Calculated properties

Compound & Case & Method & Remark & Zn 2p3/2 BE shift from the substrate signal [eV] \\
\hline
hydroxylated wurtzite ZnO(0001) with a bridging OH density of 5.6 × 10¹⁴ cm⁻² & surface Zn atom (bonded to 3 O, and to N of the adsorbate; 1.2 Å below the adsorbate-free surface's top heavy atom; one of 2 alike) beside the adsorbed product of the step OH* + NH3 → NH2* + H2O, adsorption density 0.92 nm⁻² & PBEsol ΔSCF on r²SCAN+rVV10 geometries & the slab has an unscreened polarization field; the slab's own field lowers the top's lines by roughly 0.2 eV against the substrate's; the product may have lower forms & 0.10 \\
bare zinc-blende ZnS(110) & surface Zn atom (bonded to 3 S, and to S of the adsorbate; 0.2 Å below the adsorbate-free surface's top heavy atom) beside intact adsorbed EtSH, adsorption density 0.82 nm⁻² & PBEsol ΔSCF on r²SCAN+rVV10 geometries & its lab check passed, but had no case like this & -0.10 \\